First-principles data

## orthorhombic Ac-Pt-In-Sn compound AcPtInSn$_{2}$ [Imm2, No. 44], (112) surface plane
RPBE results
ΔE$_{ads}$(CH$_{3}$) at the RPBE level: 0.90 eV
ΔE_C (RPBE): 3.61 eV
RPBE ΔΔE_ads (C − CH$_{3}$): 2.71 eV

## rhombohedral ordered Ba$_{0.5}$Ca$_{0.5}$Se [R$\bar{3}$m, No. 166]
HSE results
calculated band-gap energy: 2.70 eV

## tetragonal cesium gallium fluoride (Cs$_{2}$GaF$_{5}$) [I4mm, No. 107]
r²SCAN results
net magnetic moment μ: 0.00 μ_B/atom

## Si: the Si(001) surface with 1 As, 2 P and 2 H added, structure b3f18b
Our DFT code (PBEsol) results
net change in energy since the start: -2.41 eV

## monoclinic Ce$_{2}$H(NH$_{2}$)N$_{2}$ [Pm, No. 6]
r²SCAN+rVV10, from the elastic constants results
polycrystalline P-wave velocity V$_{P}$: 5.12 km/s
S-wave velocity V$_{S}$ of the polycrystalline aggregate: 2.80 km/s
Debye temperature θ$_{D}$ calculated from elastic constants: 400 K

## monoclinic PoOBr$_{2}$ [P2$_{1}$/m, No. 11], (001) surface plane
r²SCAN+rVV10 results
γ$_{surf}$: 0.10 J/m²

## rhombohedral ordered PdAs$_{1.5}$P$_{0.5}$ [R$\bar{3}$, No. 148]
r²SCAN results
E$_{form}$: -0.34 eV/atom

## tetragonal Ti-Cu-Al compound Ti$_{2}$CuAl$_{5}$ [P4/mmm, No. 123]
r²SCAN results
ρ$_{calc}$: 4.08 g cm⁻³
decomposition energy ΔE$_{d}$ (compound minus competing phases): -15 meV per atom
cohesive energy of the solid: 4.34 eV/atom
DOS(E$_{F}$): 0.33 per eV per atom

## rutile platinum dioxide
r²SCAN results
V/N: 10.9 Å3/atom

## tetragonal thorium rhodium antimonide (ThRhSb$_{2}$) [P4/nmm, No. 129]
GGA-PBEsol results
ρ$_{calc}$: 10.33 g cm⁻³
DOS(E$_{F}$): 0.91 per eV per atom

## Cu-on-Cu(100) growth (substrate temperature 400 K, deposition rate 4 ML/s)
GGA-PBE results
terrace diffusion barrier E$_{d}$: 0.553 eV

## NiGe2 [Cmce]
r²SCAN results
V/N: 14.8 Å3/atom

## cubic yttrium rhodium telluride (YRhTe) [F$\bar{4}$3m, No. 216]
r²SCAN+rVV10 results
E$_{form}$: -1.25 eV/atom

## orthorhombic radium barium titanium oxide (Ra$_{2}$BaTiO$_{5}$) [Fmmm, No. 69]
r²SCAN results
Wulff shape elongation: 1.13
ECS flatness: 1.03
Wulff area fraction of the main facet family: 75 %
average surface energy of the equilibrium crystal shape: 0.70 J/m²
nanoparticle formation energy (size 5 nm): -2.991 eV/atom
Wulff crystal sphericity: 0.90

## tetragonal Sc-Co compound Sc$_{2}$Co [I4/mcm, No. 140]
r²SCAN results
calculated band-gap energy: 0.00 eV

## monoclinic PtIrCl$_{7}$F [C2, No. 5]
r²SCAN+rVV10 results
ρ$_{calc}$: 4.68 g cm⁻³
decomposition energy ΔE$_{d}$ (compound minus competing phases): 34 meV per atom
cohesive energy of the solid: 3.13 eV/atom

## hexagonal Ho-Pt-Sn compound HoPtSn [P$\bar{6}$2m, No. 189]
r²SCAN results
remark: 4f moments left out
net magnetic moment μ: 0.00 μ_B/atom

## monoclinic ordered Cd$_{0.2}$Zn$_{0.8}$Cl$_{2}$ [C2/m, No. 12]
G0W0 with spin-orbit coupling results
calculated band-gap energy: 6.09 eV

## trigonal vanadium tungsten silicide (V$_{3}$W$_{2}$Si$_{3}$) [P3, No. 143]
r²SCAN results
E$_{form}$: -0.43 eV/atom

## H$_{3}$CO–Si–Si(NH)–F surface dimer
Quantum ESPRESSO (PBE, equivalent core) results
O 1s core-level shift: -0.20 eV
shift in 2p binding energy of the Si atom on the right: 1.26 eV

## tetragonal uranium nickel silicide (UNi$_{10}$Si$_{2}$) [P4/nmm, No. 129]
r²SCAN results
ρ$_{calc}$: 9.65 g cm⁻³
decomposition energy ΔE$_{d}$ (compound minus competing phases): -5 meV per atom
cohesive energy of the solid: 5.09 eV/atom
DOS(E$_{F}$): 0.66 per eV per atom

## tetragonal scandium indium sulfide (ScInS$_{3}$) [I4$_{1}$/amd, No. 141]
r²SCAN results
E$_{form}$: -1.45 eV/atom

## CsBaInTe3 [Cmcm]
HSE results
calculated band-gap energy: 1.49 eV

## tetragonal Ni-Rh-Pt compound Ni$_{2}$RhPt$_{2}$ [P4mm, No. 99]
r²SCAN results
V/N: 13.2 Å3/atom